DFT results

r2SCAN meta-GGA run on tetragonal ScPt2Zn2 intermetallic [P4/mmm] finished: lowest zone-center optical phonon frequency (negative if imaginary) = 66.52 cm-1
SevenNet-l3i5 (machine-learned potential) run on rhombohedral K2Pb2AsP [R3m] finished: lowest zone-center optical phonon frequency (negative if imaginary) = 14.99 cm-1
r2SCAN+D3(BJ) run on triclinic C17H13F3O5S [P-1], at 2 GPa finished: lowest zone-center optical phonon frequency (negative if imaginary) = 31.89 cm-1
PET-OMAD-S (machine-learned potential) run on orthorhombic Cs2TlI3 (cesium thallium iodide) [Immm] finished: lowest zone-center optical phonon frequency (negative if imaginary) = -27.38 cm-1
PET-OMAD-S (machine-learned potential) run on orthorhombic AgZn5 intermetallic [Cmmm] finished: lowest zone-center optical phonon frequency (negative if imaginary) = 86.08 cm-1
r2SCAN+D3(BJ) run on C3F6 [P-1] finished: lowest zone-center optical phonon frequency (negative if imaginary) = 35.68 cm-1
GGA-PBEsol run on MnRhNiZn [Pmmm] finished: lowest zone-center optical phonon frequency (negative if imaginary) = 97.84 cm-1
GGA-PBEsol run on tetragonal Ca2Ir4InSi3 (calcium iridium indium silicide) [P-4m2] finished: lowest zone-center optical phonon frequency (negative if imaginary) = 56.53 cm-1
PET-OMat-S (machine-learned potential) run on trigonal SrSn2Te3 (strontium tin telluride) [P-3m1] finished: lowest zone-center optical phonon frequency (negative if imaginary) = 33.46 cm-1
r2SCAN+D3(BJ) run on C10H20N6NiO8S2 [P-1], at 1 GPa finished: lowest zone-center optical phonon frequency (negative if imaginary) = 73.24 cm-1
GGA-PBEsol run on trigonal B4P3As [P3m1], +2.4% shear strain between [11-20] and [1-100] finished: lowest zone-center optical phonon frequency (negative if imaginary) = 130.5 cm-1, mean clamped-ion dielectric constant = 9.411, n∞ (orientational average) = 3.068
HSE06 hybrid DFT run on La4SbP2S [P2/m] finished: lowest zone-center optical phonon frequency (negative if imaginary) = 78.44 cm-1